## Ca4N2ClI in R-3m
r2SCAN+D3(BJ)-ATM results
heat of formation: -1.70 eV/atom

## Ta2PtTi3 in R-3m
PET-OMat-S (machine-learned potential) results
heat of formation: -0.30 eV/atom

## Li3MoSe3F3 in R3
HSE results
heat of formation: -1.64 eV/atom

## HfTeCl2 in R3m
HSE results
heat of formation: -1.00 eV/atom

## LaZrSbO6 in P312
DFT-LDA results
heat of formation: -3.06 eV/atom

## Cd8S6SeTe in R3m
r²SCAN results
heat of formation: -0.76 eV/atom

## In3GaTe10 in Cm
rVV10 results
heat of formation: -0.19 eV/atom

## Ta3ZrC4 in P-6m2
r²SCAN results
heat of formation: -0.69 eV/atom

## Mg3Zn4O7 in R3m
r²SCAN results
heat of formation: -2.14 eV/atom

## Hf4AlC2As in P-6m2
r2SCAN-L results
heat of formation: -0.90 eV/atom

## Ti2Hf3CN4 in P-6m2
DFT-LDA results
remark: doubtful: it includes the strain energy of another functional's geometry
heat of formation: -1.65 eV/atom

## copper indium telluride in R3m
HSE results
remark: doubtful: it includes the strain energy of another functional's geometry
heat of formation: -0.37 eV/atom
experiment: CuInTe2 (I-42d): formation enthalpy = -107.1 kJ/mol